Computed values

| Crystal | Theory | Reactant Pd-Br distance to the leaving group [Å] | Total Wiberg-Mayer bond order to the leaving ligand | Compliance-based force constant of the bond that breaks [N/m] | net charge on the dissociating ligand in the undissociated reactant from Bader analysis [e] | Electronic dissociation energy with fragments kept at their geometries in the reactant [kJ/mol] |
|---|---|---|---|---|---|---|
| the gas-phase reaction PdBr → Pd + Br | PBE0-D3(BJ) | 2.358 | 0.81 | 180 | -0.43 | 258 |